Simulation summary

* amorphous InGaZnO$_4$ generated with a cooling rate of 3 K/ps, Ga atom (bonded to 4 O; 2.47 Å from the defect) at an O vacancy holding one H (charge -1; as H on metal; the missing O was bonded to 3 In; nearest metals In at 1.9 Å, In at 1.9 Å, In at 2.0 Å, Zn at 2.9 Å and Ga at 3.5 Å): HSE06 on r2SCAN geometries (remark: such values missed their lab check; a learned potential made the glass; metals trap two of the electrons, and in HSE06 such forms are almost never as stable as charge +1; includes a lasting rearrangement of the glass) quadrupole coupling C_Q of ⁷¹Ga 27.8 MHz